Computed values

Formula, Symmetry, System, Theory, Remark, Result
CaC2-type barium dioxide, -, "Lu incorporated on the Ba sublattice, on 1 of 8 sublattice sites", PBE, -, net spin moment of the cell 0.999 μB; largest spin moment on one atom 0.459 μB
GeS2 (germanium disulphide), "C2/m, monoclinic", "Al incorporated on the Ge sublattice, on 1 of 12 sublattice sites", LDA, "doubtful: the moment doesn't fit the electron count, so bands are partly filled on this k-mesh", net spin moment of the cell 0.850 μB; largest spin moment on one atom 0.151 μB
K3TaNb2O9, "Cm, monoclinic", "N incorporated on the O sublattice (site 6 of 6), dopant: N, 5.56%", r²SCAN, -, net spin moment of the cell 1.002 μB; largest spin moment on one atom 0.542 μB
pyrargyrite (Ag3SbS3), R3c, "Si substituting for Sb, 1 in 4", PBE, -, net spin moment of the cell 0.999 μB; largest spin moment on one atom 0.217 μB
ordered Mg0.5Zn0.5Te, "R3m, rhombohedral", "Ga incorporated on the Zn sublattice (site 1 of 2), on 1 of 8 sublattice sites", PBEsol, "doubtful: the moment doesn't fit the electron count, so bands are partly filled on this k-mesh", net spin moment of the cell 0.650 μB; largest spin moment on one atom 0.140 μB
RbNaHI, "P4mm, tetragonal", "Te incorporated on the I sublattice, dopant: Te, 25%", LDA, doubtful, net spin moment of the cell 0.000 μB; largest spin moment on one atom 0.000 μB
RbAu (rubidium auride), "Pm-3m, cubic", "Cd incorporated on the Au sublattice, on 1 of 16 sublattice sites", HSE03, doubtful, net spin moment of the cell 1 μB
Ga2AlAs3, "P3m1, trigonal", "neutral Ga-on-As antisite (next to 1 Al and 3 Ga), biaxially strained by +3% in the (0001) plane ({111} in cubic notation), cell of 24 atoms", PBEsol, "doubtful: the moment doesn't fit the electron count, so bands are partly filled on this k-mesh", net spin moment of the cell 0.775 μB; largest spin moment on one atom 0.087 μB
Pb2F2ClBr, "P4mm, tetragonal", "neutral Pb-on-Br antisite, supercell size: 24 atoms", PBEsol, -, net spin moment of the cell 1 μB; largest spin moment on one atom 0.177 μB
GaN (gallium mononitride), -, "Pb incorporated on the Ga sublattice, on 1 of 18 sublattice sites", PBE, -, net spin moment of the cell 0.926 μB; largest spin moment on one atom 0.176 μB
ScAlO3 (scandium orthoaluminate), "R3c, rhombohedral", "Sn incorporated on the Al sublattice, on 1 of 8 sublattice sites", LDA, -, net spin moment of the cell 0.987 μB; largest spin moment on one atom 0.113 μB
Bi2Se3 (dibismuth triselenide), -, "Cl incorporated on the Se sublattice (6-fold site) in a sheet, with 8.33% chlorine and +1% equibiaxial strain in the sheet plane", PBEsol, "doubtful: the moment doesn't fit the electron count, so bands are partly filled on this k-mesh", net spin moment of the cell 0.550 μB; largest spin moment on one atom 0.024 μB
MgCdZn2O4, "Pm, monoclinic", "P incorporated on the O sublattice (next to 1 Cd, 2 Mg and 1 Zn), on 1 of 16 sublattice sites", AM05, -, net spin moment of the cell 1 μB; largest spin moment on one atom 0.391 μB
ordered CdCl1.5Br0.5, "P3m1, trigonal", "Se incorporated on the Br sublattice, on 1 of 4 sublattice sites", r2SCAN+D3(BJ), doubtful, net spin moment of the cell 1 μB; largest spin moment on one atom 0.472 μB
chalcopyrite magnesium silicon nitride, "I-42d, tetragonal", "neutral Mg-site vacancy, supercell size: 32 atoms", PBE, -, net spin moment of the cell 2 μB; largest spin moment on one atom 0.304 μB
B2AsSb, R3m, "neutral As vacancy, 28-atom cell", revPBE, -, net spin moment of the cell 1 μB; largest spin moment on one atom 0.070 μB